First-principles data

Si₂Ge₂H, 2D sheet, with Cl for the outermost H; HSE06@PBE; electron affinity: 5.11 eV